Compound & Functional & Valence band offset ΔE_v (positive if lower in the substrate) [eV] & Conduction band offset ΔE_c (positive if lower in the substrate) [eV] \\
\hline
RhF3(10-14) with an InGaP2(100) [zincblende (110)] overlayer & r²SCAN+rVV10 with HSE06 band edges & 0.93 & -0.49 \\
CaTiSiO5(100) with a CaAgP(10-10) overlayer & r²SCAN+rVV10 with HSE06 band edges & 4.31 & -0.29 \\